First-principles data

Crystal & Symmetry & Method & Remark & Result \\
\hline
Ga2 N4 Sn1 Zn1 & Pmm2, no. 25 & LDA+U & - & calculated band gap 0.2 eV \\
C1 Cd1 Y3 & Pm-3m, no. 221 & hybrid DFT (HSE06) & doubtful: it includes the strain energy of another functional's geometry & formation energy from the elements -0.4 eV atom⁻¹ \\
KNbSe3 & Amm2 & PBEsol+DMFT & - & maximum PM-phase persistent d-shell moment 0.054 μB; maximum short-time (τ = 0) d-shell moment 1.685 μB; quasiparticle mass renormalization 1.042 \\
Br6 Cs1 W1 & R-3m, no. 166 & r²SCAN+SOC & - & electronic DOS in a window of about ±0.2 eV centered on the Fermi energy 1.052 states/eV per atom \\